Calculated properties

DFT-r2SCAN predicts that trigonal Ba7LaTa15TcO48 [P3] (remark: the magnetic order is undecided) has a site magnetic moment (max.) of 1.74 μB, a net magnetization of 0.03 T and an energy by which FM order is favored over the best competing order of 0.0 meV per magnetic atom.
r2SCAN+rVV10 gives orthorhombic Ba2BeSiO2N2 [Cmc21] a rigidity modulus of 44 GPa and an E of 116 GPa.
HISS gives tetragonal CdIn2GeP4 [I-42m] a theoretical E_g (HISS) of 1.97 eV and a theoretical excess of the smallest direct bandgap over the fundamental bandgap at the HISS level of 0.00 eV.
DFT-r2SCAN gives a H(i) center in trigonal Ir3Si2 [P-3m1] a single-atom hydrogen binding energy in the host of -0.80 eV, an effective volume of one added hydrogen atom of 2.2 Å^3 and a net cell magnetic moment change ΔM for one added H atom of 0.00 μB.
r2SCAN+rVV10 predicts that cubic NbHgZn6 [Fm-3m] has a mean atomic volume of 15.6 Å^3/atom.
DFT-r2SCAN predicts that orthorhombic La2Au3Al [Pmm2] has a K_0 of 80 GPa.
DFT-HSE06 gives orthorhombic Mg2HgTe3 [Pnnm] a theoretical band gap of 1.94 eV.
DFT-r2SCAN gives trigonal Na2Ti15N18 [P-31m] a ΔE_f of -1.73 eV atom⁻¹.
r2SCAN+rVV10 predicts that BeTe [Pnnm] has a ΔE_f of -0.38 eV atom⁻¹.
HSE06 with spin-orbit coupling where it matters, averaged at 300 K, over all directions gives CdBeTe2 [Pna21] (carriers: holes) a direction-averaged hole mass from HSE06 of 0.47 m_0.
DFT-r2SCAN predicts that orthorhombic MnAs2 [Pnnm] has a mean atomic volume of 18.5 Å^3/atom.
DFT-r2SCAN predicts that Mg2ReN3 [C2/m] has a rigidity modulus of 145 GPa and an E of 351 GPa.